Simulation summary

| Compound | System | Functional | Remark | Result |
|---|---|---|---|---|
| wurtzite Ga₀.₇₅Sc₀.₂₅N alloyed with In at 8.33% of the cation sites | stress-free, one quasi-random Ga32Sc12In4N48 cell, single domain | r²SCAN+rVV10 | this method missed its lab check | piezoelectric modulus d33 9.5 pm/V; piezoelectric modulus d31 -3.9 pm/V; piezoelectric modulus d15 -3.8 pm/V; effective thin-film piezoelectric constant d33,f, clamped in plane, along c 5.94 pm/V |
| amorphous Ta2O5 with 4.7 OH per nm² | reaction Mo(CO)6 → Mo(CO)5* + CO, 1.27 nm² cell | r²SCAN+rVV10 | one patch of a glass that a learned potential made; the slab has a lower form | d_TS(Mo–O) of the bond formed in the reaction 2.70 Å; d_TS(Mo–C) of the bond cleaved in the reaction 2.80 Å; lower bound on the imaginary frequency of the transition state 101 cm⁻¹; ΔZPE‡ relative to the separated reactants -0.02 eV |
| bond scission in Ta(NH₃)F₃* to give TaF₃* and NH₃* on the N-terminated ε-TaN(10-11) slab | - | optB88-vdW//rev-vdW-DF2 | this method puts whole depositions too far uphill | ΔE of reaction with adsorbates at infinite separation -0.64 eV |
| the aqueous cleavage of the Si-N bond of Si(NH2)2F-NHSiH3 (a cluster model of silicon nitride) by water (helped by acetic acid) | 3 further explicit waters, etchant at 1 mol/L, associative path | ωB97M-V/C-PCM//B3LYP-D4 | this method missed its lab check; probably overstates the barrier, as another protonated group would leave first; ωB97M-V's Si-N barriers are far below those from measured etch rates | Gibbs energy of activation at 25 °C taken as the largest increase from the reactants or any preceding minimum on or off the reaction path 42.3 kJ mol⁻¹; log₁₀(k_TST/s⁻¹) per bond (25 °C, [etchant] = 1 M) 5.4 |
| the gas-phase dissociation RuBr(CO)3 → RuBr(CO)2 + CO | - | ωB97M-V//ωB97X-D3(BJ) | not checked against measurements | bond dissociation energy (BDE) at 0 K 1.22 eV |
| anatase-type TiO₂ containing 2 interstitial H and 1 Ti-site Ca for every 16 formula units | lowest arrangement found, stress-free, space group C2 | r²SCAN+rVV10 | not checked against measurements | theoretical band gap E_g 2.6 eV |
| α-GaN | Ni on the Ga site, neutral, 3 unpaired electrons, 1e20 defects/cm³, averaged over directions | r²SCAN + T-matrix and Boltzmann transport | this method missed its lab check; leaves out scattering by the defect's spin or reorientation | suppression of the phonon thermal conductivity at 300 K 9.0 %; extra thermal resistivity at T = 300 K 0.41 m K/kW |
| Nb(CH₃O)₅ on Si-terminated NbSi₂(10-12) | - | detailed balance with unit sticking on optB88-vdW//rev-vdW-DF2 | the same calculation in rev-vdW-DF2 missed its lab check on binding energies | log10 of the rate constant for desorption in s⁻¹ at 200 °C -3.0; log10 of the rate constant for desorption in s⁻¹ at 300 °C 1.4; log10 of the rate constant for desorption in s⁻¹ at 400 °C 4.5 |